Computed values

Ba2Cu2NiO2Se2 in I4/mmm by AM05 → near-Fermi-level density of states (DOS, window half-width ≈ 0.2 eV) 0.531 states/eV per atom
AuZn5 in P-62m by SCAN → near-Fermi-level density of states (DOS, window half-width ≈ 0.2 eV) 0.155 states/eV per atom
MgY2 in I4/mmm, constrained to the MgLa2 lattice by optB86b-vdW → near-Fermi-level density of states (DOS, window half-width ≈ 0.2 eV) 1.685 states/eV per atom, Fermi velocity averaged over the Fermi surface 1.804 10⁵ m/s
Ta7Mo in R-3m, +1.2% uniaxial strain parallel to [1-100] by r2SCAN meta-GGA → near-Fermi-level density of states (DOS, window half-width ≈ 0.2 eV) 1.112 states/eV per atom, strain energy per atom 1.354 meV per atom, longitudinal stress in uniaxial tension (+) or compression (−) 2.017 GPa
Sc4RuPd2Zn in R-3m by HSE06 hybrid DFT → near-Fermi-level density of states (DOS, window half-width ≈ 0.2 eV) 0.443 states/eV per atom
Pd2CuIn in P4/mmm, +2% equibiaxial strain in (110) by r2SCAN+SOC → near-Fermi-level density of states (DOS, window half-width ≈ 0.2 eV) 0.222 states/eV per atom, Fermi velocity averaged over the Fermi surface 5.901 10⁵ m/s
Fe3Pd2Ni in C2/m, at 9 gigapascals by DFT (PBEsol) → near-Fermi-level density of states (DOS, window half-width ≈ 0.2 eV) 0.666 states/eV per atom, spin polarisation of the electronic states near the Fermi level -57.80 %, maximum site-projected spin moment 2.779 Bohr magnetons
MnZnB in Cmmm by optB86b-vdW → near-Fermi-level density of states (DOS, window half-width ≈ 0.2 eV) 0.692 states/eV per atom, spin polarisation of the electronic states near the Fermi level -7.02 %, maximum site-projected spin moment 0.398 Bohr magnetons